DFT results

Calculations on a Na_Mg-V_O pair in B1 magnesium monoxide (charge -1, atom: Mg with 5 O at 2.12 Å, 2.1 Å from the defect) with r2SCAN ΔSCF (remark: such values missed their lab check, which had only other elements; the frozen core may make Mg's shifts 10 to 20% too large) yield a ΔEB(Mg 2p) relative to the perfect crystal of -0.84 eV, a Mg 2p initial-state CLS vs. defect-free bulk of -0.42 eV and a final-state relaxation contribution to the Mg 2p BE shift from the perfect-lattice value of -0.42 eV. Calculations on an unsupported 6-cation-layer slab model of the rutile (P42/mnm) TiO2 (110) surface (2×1 cell, bare, doped with 1 Si for Ti per 38 Å² cell, dopants in the second cation layer) with PBEsol on r2SCAN+rVV10 geometries (remark: not checked against measurements) yield a solution energy (taking up α-cristobalite and giving off rutile TiO2) of 0.834 eV per Si and a dopant-induced shift in the vacuum-level step ΔE_vac (dopant side minus far side) of 0.09 eV.